Computed values

Task: estimate the r2SCAN result for BaSi4O9 (P-6c2).
Answer: computed E_g 5.05 eV

Task: estimate the r2SCAN result for a (01-12) slab of Ba3La4O9 (#146) (remark: perhaps lowered by a distortion).
Answer: surface energy σ 0.72 J m-2

Task: estimate the r2SCAN result for the (110) surface of Sr16ZrGe15O48 (Fm-3m) (remark: may be polar).
Answer: surface energy σ 1.53 J m-2

Task: estimate the the study of a defect (r²SCAN, against HSE06's band edges) result for vanadium at the Sn position in ordered BeSn0.5Ge0.5As2 (#82).
Answer: E_f(defect) at E_F = (E_V + E_C)/2 for the most favorable chemical potentials 0.99 eV and defect formation energy at mid-gap on the lowest-energy site under the most favorable growth conditions 0.99 eV

Task: estimate the r2SCAN result for Zr3CuO (#63).
Answer: shear modulus 69 GPa and elastic modulus 180 GPa

Q: What does PBEsol give for a (301) slab of Zr5N2 (#15)?
A: The vacuum work function is 3.12 eV.

Task: estimate the r2SCAN result for Zr3SnO8 (#121).
Answer: ρ 6.32 g/cm3, ΔE vs. competing phases 54 meV atom⁻¹ and cohesive energy (E_coh) 6.79 eV/atom

Task: estimate the r2SCAN result for a (010) slab of Ag5Au5Zn2 (#12).
Answer: vacuum work function 4.52 eV

Q: What does r2SCAN give for BaMg5As4 (#164)?
A: The cell volume per atom is 23.9 Å^3/atom.

Task: estimate the r2SCAN result for CaLaAl (#194).
Answer: root-mean-square Fermi speed ⟨v_F²⟩^(1/2) 2.58 10⁵ m/s, plasma frequency for light polarized along a 0.67 eV, plasma frequency along the b axis 0.67 eV and c-axis plasma frequency 1.29 eV

Task: estimate the r2SCAN result for Ca3HoPd4 (#229).
Answer: ρ 6.99 g/cm3, ΔE vs. competing phases 21 meV atom⁻¹ and density of states at the Fermi energy 0.30 per eV per atom

Q: What does r2SCAN give for Cs2Mg(SeO4)2·6H2O (P21/c)?
A: The magnetic moment is 0.00 Bohr magnetons per atom.

Q: What does r2SCAN give for Sc3CoC4 (Immm)?
A: The ρ is 4.54 g/cm3, the ΔE vs. competing phases is -50 meV atom⁻¹, the cohesive energy (E_coh) is 6.44 eV/atom and the density of states at the Fermi energy is 0.26 per eV per atom.

Task: estimate the r2SCAN result for a (10-17) slab of NiCu6 (#166) (remark: on (10−17), next to Cu and Ni).
Answer: E_ads(dissociated H2, adjacent fragments, r2SCAN) -1.02 eV

Task: estimate the HSE06, as a correction to r²SCAN+rVV10 result for a (110) slab of chalcopyrite CuGaS2 (against: ZnS).
Answer: ionization energy (HSE06) 6.02 eV and electron affinity χ calculated with HSE06 3.69 eV

Q: What does r²SCAN+rVV10 give for Hf4ZnN2 (#63)?
A: The shear modulus is 122 GPa and the elastic modulus is 303 GPa.

Q: What does PBEsol give for a (332) slab of La4As3 (#220)?
A: The surface energy σ is 1.04 J m-2.

Task: estimate the HSE06 result for Ca2SeS (I-42d).
Answer: computed E_g 4.16 eV

Task: estimate the RPBE result for a (101) slab of MnB4 (#58).
Answer: ΔE_H (RPBE) -0.56 eV, energy of adsorption of OH (GGA-RPBE) -0.99 eV and relative adsorption energy E_ad(H) − E_ad(OH) at the RPBE level 0.43 eV

Q: What does r2SCAN give for Hf2AlC MAX phase?
A: The ρ is 9.94 g/cm3, the ΔE vs. competing phases is 24 meV atom⁻¹, the cohesive energy (E_coh) is 6.75 eV/atom and the density of states at the Fermi energy is 0.27 per eV per atom.
When it is measured, the density is 9.94 g/cm³ (theoretical density from lattice parameters).

Q: What does r2SCAN give for a (10-13) slab of Cr2GaN MAX phase?
A: The vacuum work function is 4.59 eV.

Q: What does r2SCAN give for Y2SbSe (#59)?
A: The shear modulus is 43 GPa and the elastic modulus is 108 GPa.

Task: estimate the r²SCANh result for ordered AgGa0.75Al0.25S2O8 (#12).
Answer: cell volume per atom 12.2 Å^3/atom

Q: What does r2SCAN give for Sc2InTe (#194)?
A: The ρ is 5.40 g/cm3, the ΔE vs. competing phases is 145 meV atom⁻¹, the cohesive energy (E_coh) is 3.99 eV/atom and the density of states at the Fermi energy is 0.67 per eV per atom.

Task: estimate the r2SCAN result for ThIrSi3 (#107).
Answer: ρ 9.54 g/cm3, ΔE vs. competing phases -14 meV atom⁻¹, cohesive energy (E_coh) 6.26 eV/atom and density of states at the Fermi energy 0.35 per eV per atom

Task: estimate the r2SCAN result for BaSrZr2O6 (I4mm).
Answer: cell volume per atom 14.6 Å^3/atom

Task: estimate the r2SCAN result for RhPt4 (#87).
Answer: K_0 260 GPa

Q: What does r²SCAN+rVV10 give for a neutral Cl vacancy in BiAuCl6 (#2) (Cl-rich)?
A: The E_form is 1.69 eV.

Q: What does r2SCAN give for a (010) slab of SnNbO4 (#15)?
A: The surface energy σ is 0.72 J m-2.

Task: estimate the r²SCAN+rVV10 result for In3BiTe (#156).
Answer: shear modulus 11 GPa and elastic modulus 30 GPa

Task: estimate the r2SCAN result for a (12-32) slab of Mn4Co3 (#148).
Answer: surface energy σ 2.43 J m-2

Task: estimate the G0W0@r²SCAN result for CaNd2Te4 (#122) (remark: 4f levels left out).
Answer: quasi-particle gap from single-shot GW 2.12 eV